Computed values

tetragonal InRu3Nb2 in No. 123, (110) surface, film thickness 4.5 Å; BEEF-vdW; electron work function 4.66 eV
hexagonal PbS in No. 194, (11-20) surface, film thickness 6.1 Å; PBEsol; calculated bandgap energy 0.00 eV; vs lab value: bulk PbS (Fm-3m): band gap = 0.41 eV (direct)